Calculated properties

compound, space group, system, theory, remark, result
Zn5AuCu2, I4/mmm, -, DFT-r2SCAN, doubtful, phonon-limited in-plane resistivity ρab at 300 K 5.561 micro-ohm cm; electron-phonon coupling strength λ 0.358; mean free path of electrons at 300 K 16.61 nm
TiRh2Li, "P4/mmm, #123", lattice fixed to that of TiRh2Zn, DFT-r2SCAN, -, phonon-limited in-plane resistivity ρab at 300 K 7.482 micro-ohm cm; c-axis electron-phonon resistivity at 300 K 6.948 micro-ohm cm; electron-phonon coupling strength λ 0.194; mean free path of electrons at 300 K 16.25 nm